DFT results

Compound; Method; Remark; Result
diffusion of the pair of substitutional C and a vacancy on N sites in bulk rock-salt TiN; PBEsol; not checked against measurements; Em 4.42 eV
gas-phase protolysis Ru(CH3)Cp(CO)2 + HI → Ru(CH3)I(CO)2 + CpH; transition-state theory with Eckart tunneling on ωB97M-V//ωB97X-D3(BJ); this method missed its lab check on rates; "log10 per-collision reaction probability (HPL, 100 °C) -20.0; log10 per-collision reaction probability (HPL, 200 °C) -16.7; log10 per-collision reaction probability (HPL, 300 °C) -14.5; log10 per-collision reaction probability (HPL, 400 °C) -13.0"